First-principles data

r2SCAN predicts that LaLuAl2O6 [I-42m] ((001)-plane biaxial strain: +2%) (remark: doubtful) has a hole mass (harmonic mean over directions) of 1.323 m_e.

r2SCAN predicts that La2Ba2CuO6 [I4/mmm] has a calculated band gap of 0.00 eV.

PBEsol+U predicts that WTiO4 [I-4m2] (-2% biaxial strain in the (001) plane) has a volume of 10.7 Å³/atom.

RPBE gives VPtNi [Imm2] a density of states within about 0.2 eV of the Fermi level of 0.840 states/eV per atom and a mean Fermi velocity of 3.464 10⁵ m/s.

PBEsol+D3(BJ) gives Al2AsSb [R3m] ((11-20)-plane biaxial strain: +2%, cell clamped out of plane) an energy relative to the unstrained cell of 9.752 meV/atom and a mean in-plane stress, positive in tension of 2.899 GPa.

rev-vdW-DF2 predicts that ZrTi2Si2Ge [Cmmm] has a calculated band gap of 0.00 eV.

SevenNet-l3i5 (machine-learned potential) predicts that Pd2Ni2GeSi3 [Pm] ((001)-plane biaxial strain: -0.5%) has a volume of 14.0 Å³/atom.

As measured, Fe3O4 (Fd-3m) has an ordered moment of 3.82 μB (single crystal, for Fe, 298 K, A (tetrahedral) site, 1.2% Ti, room temperature uncertain). HSEsol gives Fe3O4 [F-43m] a largest spin moment on one atom of 3.802 μB.

HSE06@PBE predicts that Cd3SeTe2 [P63mc] has a calculated band gap of 1.06 eV.

MACE-MPA-0 (machine-learned potential) predicts that MgCdZn8O10 [P3m1] has an energy of formation of -1.63 eV/atom.

Stillinger-Weber (force field) predicts that a two-dimensional crystal of MoS2 (uniaxial strain of -0.5% parallel to the shortest primitive vector) has a lowest optical phonon at the zone centre (negative if imaginary) of 269.5 cm⁻¹.

LDA predicts that CTiO4 [I41/amd] has a calculated smallest direct gap of 2.155 eV.

PBEsol gives ScInO3 [R3c] a hole mass (harmonic mean over directions) of 1.847 m_e, a shear modulus (Hill average) of 70.70 GPa, a Young's modulus (Hill average) of 187.0 GPa, an elastic constant C11 of 294.9 GPa and an elastic constant C12 of 154.0 GPa.

PBEsol predicts that NbBSi2 [R3m] (+3% biaxial strain in the (0001) plane) has a lattice constant a of 3.212 Å, a lattice constant c of 18.96 Å, a density of 4.701 g/cm³, a mean distance to the nearest neighbour of 2.307 Å, a shortest distance from Nb to its first shell of neighbours of 2.325 Å and a longest distance from Nb to its first shell of neighbours of 2.731 Å.

r2SCAN predicts that Ga3AsSb2 [Imm2] has a transverse speed of sound in a polycrystal of 2.625 km/s and an elastic Debye temperature of 289.8 K.

PBEsol gives Co9Cu5 [P3m1] ((0001)-plane biaxial strain: -2.4%) a volume of 10.4 Å³/atom.

PBEsol predicts that Cd4SeTe3 [R3m] has a density of 5.770 g/cm³, a mean distance to the nearest neighbour of 2.746 Å, a lattice constant a of 4.529 Å, a lattice constant c of 44.30 Å and a shortest distance from Cd to another atom of 2.638 Å.

PBEsol predicts that CdSnSiGeO7 [P1] (+2.4% uniaxial deformation along [010], cell otherwise fixed) has a calculated smallest direct gap of 2.252 eV.

PBEsol gives a two-dimensional crystal of WMoS4 (ε = +2% along the shortest lattice translation, zero transverse strain) a calculated band gap of 1.69 eV.

PET-OMat-S (machine-learned potential) predicts that Mg6Zn2CN [P4/mmm] has a volume of 16.4 Å³/atom.

LDA gives Rh [Fd-3m] a net moment of 0.00 μB/atom.

PBE gives Sc2In3AlN6 [Cm] a mean electron mass of 0.16 m_e.

As measured, CoAl (Pm-3m) has a formation enthalpy of -110.5 kJ/mol, or -0.5726 eV/atom (cubic, 298 K). LDA predicts that B2 CoAl has an energy of formation of -0.64 eV/atom.

optB86b-vdW predicts that perovskite NaWO3 has a density of states within about 0.2 eV of the Fermi level of 0.204 states/eV per atom.